Calculated properties

LaPd$_{2}$SiP (space group I4mm, No. 107) by r²SCAN (remark: metallic, and in good metals electrons carry most of the heat) → bulk-to-shear modulus ratio 2.13, speed of longitudinal sound waves 5.25 km/s, v$_{t}$ 2.82 km/s, Debye sound velocity v$_{D}$ 3.15 km/s, Debye temperature θ$_{D}$ 358 K, κ$_{L}$,min 0.88 W/mK
Ba$_{2}$Pd$_{4}$InSn (space group P-3m1, No. 164) by r²SCAN (remark: metallic, and in good metals electrons carry most of the heat) → bulk-to-shear modulus ratio 2.37, speed of longitudinal sound waves 3.42 km/s, v$_{t}$ 1.77 km/s, Debye sound velocity v$_{D}$ 1.99 km/s, Debye temperature θ$_{D}$ 200 K, κ$_{L}$,min 0.44 W/mK